Computed values

Q: What does PET-OMat-S (machine-learned potential) give for rhombohedral Mg₄Pt₂PdAu (space group R3̄m) (remark: without LO-TO splitting)?
A: The highest phonon wavenumber at q = 0 (without LO–TO splitting) is 288 cm-1.

Task: estimate the AM05 result for SrS3 (space group P-421m) (remark: without LO-TO splitting).
Answer: highest phonon wavenumber at q = 0 (without LO–TO splitting) 448 cm-1

Task: estimate the SevenNet-l3i5 (machine-learned potential) result for rhombohedral Pb₅Sn₂Se₂Te₅ (space group R3m) (remark: without LO-TO splitting).
Answer: highest phonon wavenumber at q = 0 (without LO–TO splitting) 141 cm-1

Task: estimate the MACE-MPA-0 (machine-learned potential) result for tetragonal ScMn₂Al₄ (space group I4/mmm) (remark: without LO-TO splitting).
Answer: highest phonon wavenumber at q = 0 (without LO–TO splitting) 348 cm-1

Task: estimate the SevenNet-l3i5 (machine-learned potential) result for monoclinic Mn₃FeGe₂F₁₂ (space group C2) (remark: without LO-TO splitting).
Answer: highest phonon wavenumber at q = 0 (without LO–TO splitting) 404 cm-1

Task: estimate the PET-OMat-S (machine-learned potential) result for Au2MnGeSe4 (space group I-42m) (remark: without LO-TO splitting).
Answer: highest phonon wavenumber at q = 0 (without LO–TO splitting) 215 cm-1

Task: estimate the rVV10 result for monoclinic MnGeCl₄ (space group C2/m) (remark: without LO-TO splitting).
Answer: highest phonon wavenumber at q = 0 (without LO–TO splitting) 228 cm-1

Task: estimate the PET-OMat-S (machine-learned potential) result for MnCo2In (space group Fm-3m) (remark: without LO-TO splitting).
Answer: highest phonon wavenumber at q = 0 (without LO–TO splitting) 238 cm-1

Q: What does r²SCAN+rVV10 give for InSnCrCl6 (space group P3) (remark: without LO-TO splitting)?
A: The highest phonon wavenumber at q = 0 (without LO–TO splitting) is 337 cm-1.

Task: estimate the PBEsol result for InGa3N3Sb (space group P3m1) (remark: without LO-TO splitting).
Answer: highest phonon wavenumber at q = 0 (without LO–TO splitting) 662 cm-1

Q: What does PET-OMat-S+D3(BJ) (machine-learned potential) give for monoclinic SbAlBr₆ (space group C2/m) (remark: without LO-TO splitting)?
A: The highest phonon wavenumber at q = 0 (without LO–TO splitting) is 445 cm-1.

Q: What does MACE-MPA-0 (machine-learned potential) give for tetragonal Ba₆Bi₃O₂ (space group I4/mmm) (remark: without LO-TO splitting)?
A: The highest phonon wavenumber at q = 0 (without LO–TO splitting) is 277 cm-1.

Q: What does SevenNet-l3i5 (machine-learned potential) give for tetragonal Ba₃GaO₄F (space group I4/mcm) (remark: without LO-TO splitting)?
A: The highest phonon wavenumber at q = 0 (without LO–TO splitting) is 602 cm-1.

Task: estimate the MACE-MPA-0 (machine-learned potential) result for monoclinic HfZrGe₂O₈ (space group C2/m) (remark: without LO-TO splitting).
Answer: highest phonon wavenumber at q = 0 (without LO–TO splitting) 751 cm-1

Q: What does PET-OMat-S+D3(BJ) (machine-learned potential) give for trigonal Cd₆TeS₅ (space group P31m) (remark: without LO-TO splitting)?
A: The highest phonon wavenumber at q = 0 (without LO–TO splitting) is 290 cm-1.

Task: estimate the PBEsol result for tetragonal CoPd₄Zn (space group P4/mmm) (remark: without LO-TO splitting).
Answer: highest phonon wavenumber at q = 0 (without LO–TO splitting) 236 cm-1

Q: What does PET-OMAD-S (machine-learned potential) give for Hf3Zr2NbN6 (space group P3m1) (remark: without LO-TO splitting)?
A: The highest phonon wavenumber at q = 0 (without LO–TO splitting) is 633 cm-1.

Task: estimate the PET-OMat-S (machine-learned potential) result for rhombohedral Hf₂LuCo₉ (space group R3̄m) (remark: without LO-TO splitting).
Answer: highest phonon wavenumber at q = 0 (without LO–TO splitting) 317 cm-1

Q: What does SevenNet-l3i5 (machine-learned potential) give for cubic ZnRhTe (space group F4̄3m) (remark: without LO-TO splitting)?
A: The highest phonon wavenumber at q = 0 (without LO–TO splitting) is 163 cm-1.

Task: estimate the PET-OMAD-S (machine-learned potential) result for tetragonal Pd₅ZnSb (space group P4/mmm) (remark: without LO-TO splitting).
Answer: highest phonon wavenumber at q = 0 (without LO–TO splitting) 225 cm-1

Task: estimate the PET-OMAD-S (machine-learned potential) result for monoclinic Mg₂ZnHg₉S₆Te₆ (space group Cm) (remark: without LO-TO splitting).
Answer: highest phonon wavenumber at q = 0 (without LO–TO splitting) 349 cm-1

Q: What does PBEsol give for orthorhombic Pt₃AgCu₂Al₂ (space group Pmmm) (remark: without LO-TO splitting)?
A: The highest phonon wavenumber at q = 0 (without LO–TO splitting) is 334 cm-1.

Q: What does PET-OMat-S (machine-learned potential) give for orthorhombic Fe₂Pt₇ (space group Fmmm) (remark: without LO-TO splitting)?
A: The highest phonon wavenumber at q = 0 (without LO–TO splitting) is 215 cm-1.

Q: What does MACE-MPA-0 (machine-learned potential) give for trigonal CsGeO₆Cl (space group P312) (remark: without LO-TO splitting)?
A: The highest phonon wavenumber at q = 0 (without LO–TO splitting) is 716 cm-1.